Crystal, System, Theory, Remark, "Integrated IR absorption intensity per cell, polarised along the surface normal [km/mol]"
clean Si(111)-2×2 with adatoms, "band of the rock of SiH2 bonded to C and Si (mixed with the motion of the slab's own bonds; one mode per cell) at the reacting site after the step SiH3CH3(g) → SiH2CH3* + H* (at an adatom and the nearest rest atom (bare Si and bare Si)), A_cell = 1.5 nm²", rev-vdW-DF2, not checked against measurements; the product may have lower forms, 0.0
α-cristobalite SiO2(101) surface with 2.4 trimethylsiloxy and 2.4 OH groups per nm², "band of the antisymmetric Si-O stretch of O bonded to two Si (the higher in wavenumber of 2 such; one mode per cell), A_cell = 1.6 nm²", GGA-PBEsol, not checked against measurements; one of several forms of this termination, 590
β-Si3N4(0001) functionalized with NH2 at 6.0/nm² and NH at 6.0/nm², "band of the N-C stretch of CH3 bonded to N (mixed with the C-C stretch of CH3 bonded to C; the 2nd highest in wavenumber of 3 such; one mode per cell) at the reacting site after the step N-H* + Hf(NEtMe)4 → N-Hf(NEtMe)3* + HNEtMe, A_cell = 1.5 nm²", rev-vdW-DF2, not checked against measurements; the product may have lower forms, 6.4